First-principles data

[r2SCAN+rVV10] bare m-HfO2(001) surface, etch step *HfCl + HCl(g) → *HfCl-Cl + H (on 1 O), where Cl is shared with Hf (HCl splitting its H-Cl bond; once the site has reacted with 1 HCl), 1.06 nm² cell (remark: the surface is metastable, as it has a lower form): Hf-Cl separation at the saddle point (bond formed in the reaction) = 3.12 Å, Cl-H separation at the saddle point (bond broken in the reaction) = 1.42 Å, lower bound on the imaginary frequency of the transition state = 226 cm⁻¹